We ran r²SCAN+rVV10 on a (101̄0)-oriented surface of Sc₂Fe₃Cu in P6₃/mmc, hexagonal (4.2 Å thick) and found that its computed energy band gap is 0.00 eV.
We ran MACE-MPA-0 (machine-learned potential) on HfZrO₃ in C2/m, monoclinic and found that its V/N is 13.4 A^3/atom.
When a (112̄0)-oriented surface of RhCo₂Al₄ in R3̄m, rhombohedral (10.2 Å thick) is calculated with HSE12 (remark: doubtful: it includes the strain energy of another functional's geometry), the surface energy σ is 1.97 J/m².
When Sc₂IrCo in Fm3̄m, cubic is calculated with PET-OMat-S (machine-learned potential), the formation energy is -0.72 eV atom⁻¹.
When the neutral Oᵢ defect in LaSc₂O₄ in Fd3̄m, cubic (cell size N_atoms = 56) is calculated with OFR2, the density of electronic states g(E) within roughly 0.4 eV on either side of the Fermi level is 0.206 states/eV per atom.
We ran vdW-DF2 on La3Pd2Ag in R-3c (remark: doubtful: it includes the strain energy of another functional's geometry) and found that its formation energy is -0.67 eV atom⁻¹.
We ran r2SCAN meta-GGA on In5Ga2P5As2 in Imm2 and found that its unit-cell parameter a is 4.115 angstrom, its lattice constant b is 4.122 angstrom and its c-axis length is 41.02 angstrom.
We ran r2SCAN meta-GGA on RbLiZnO₂ in I4̄m2, tetragonal and found that its computed maximum gap around the Fermi energy is 2.869 eV and its computed ε(lowest unoccupied) − ε(highest occupied) is 2.869 eV.
We ran r2SCAN meta-GGA on Nb₃S₄ in P6₃/m, hexagonal and found that its density of electronic states g(E) within roughly 0.4 eV on either side of the Fermi level is 0.422 states/eV per atom.
We ran r2SCAN meta-GGA on the neutral V_O defect (site 1 of 5) in Lu₂Si₂O₇ in P2₁/m, monoclinic (44-atom supercell, elemental reference states) and found that its formation energy E_f is 6.09 eV.
When VPt₄ in C2/m, monoclinic is calculated with r2SCAN meta-GGA, the density of electronic states g(E) within roughly 0.4 eV on either side of the Fermi level is 1.086 states/eV per atom.
We ran HSE06 hybrid DFT on the Sb_Te defect (site 1 of 2) in Cd₆SSe₃Te₂ in Pm, monoclinic (1/8 substitution) and found that its substitution energy E_sub is 1.88 eV.
When LaSc₂NO₂ in P3̄m1, trigonal is calculated with r²SCAN+SOC, the density of electronic states g(E) within roughly 0.4 eV on either side of the Fermi level is 0.237 states/eV per atom.
When a freestanding sheet of TiCl₂ in R3m, rhombohedral (layer count 4) is calculated with r²SCAN+D3(BJ), the computed energy band gap is 0.89 eV.
When ReCoSi in P6̄2m, hexagonal is calculated with LAK, the density of electronic states g(E) within roughly 0.4 eV on either side of the Fermi level is 0.632 states/eV per atom.
We ran GGA-PBEsol on ordered PtSe₀.₇₅S₀.₂₅ in Pm3̄m, cubic and found that its density of electronic states g(E) within roughly 0.4 eV on either side of the Fermi level is 0.502 states/eV per atom, its Hill-averaged shear modulus GH is 33.97 GPa, its polycrystalline Young's modulus (Hill) is 95.10 GPa, its Γ-point frequency of the computational cell's topmost phonon branch is 216.1 cm^-1, its Voigt-Reuss-Hill Poisson ratio ν_VRH is 0.400 and its polycrystalline longitudinal elastic wave velocity vl is 4.005 km s⁻¹.
We ran GGA-PBEsol on the Sb_Sn defect (4-fold site) in ordered SrMg₂Sn₁.₅Ge₀.₅ in C222, orthorhombic (1/9 substitution) and found that its density of electronic states g(E) within roughly 0.4 eV on either side of the Fermi level is 0.237 states/eV per atom.
We ran GGA-PBEsol on PbSn₄Se₅ in C2/m, monoclinic and found that its formation energy is -0.47 eV atom⁻¹.
When the neutral V_As defect (site 1 of 6) in In₂BAs₃ in P3m1, trigonal (48-atom supercell, elemental reference states) is calculated with r2SCAN meta-GGA, the formation energy E_f is 2.14 eV.
We ran GW (G₀W₀@r²SCAN) on the (010) surface of α-RuP4 in P21/c (7.0 Å film) (remark: doubtful) and found that its computed smallest valence-to-conduction band gap at the same k-point is 0.720 eV. In the lab, bulk RuP4 (r, CdP4 type, P21/c) shows a band gap of 0.38 eV (powder, 300 to 500 K, thermal gap, twice the resistivity activation energy, resistivity vs temperature).
When Ni substituting for Co in W2IrCo in P4/mmm (1 in 8) is calculated with r2SCAN meta-GGA, the density of electronic states g(E) within roughly 0.4 eV on either side of the Fermi level is 0.509 states/eV per atom.
We ran GGA-PBEsol on ordered Zn₀.₁₂₅Hg₀.₈₇₅Se₀.₂₅Te₀.₅S₀.₂₅ in P1, triclinic and found that its formation energy is -0.18 eV atom⁻¹.
When the neutral V_Ta defect (site 2 of 2) in Ta₃Mo in Immm, orthorhombic (36-atom host supercell, Ta-rich regime) is calculated with HSE06 hybrid DFT (remark: doubtful: it includes the strain energy of another functional's geometry), the formation energy E_f is 3.76 eV.
We ran r²SCAN+D4 on B₄CO₄ in I4̄, tetragonal and found that its formation energy is -1.88 eV atom⁻¹.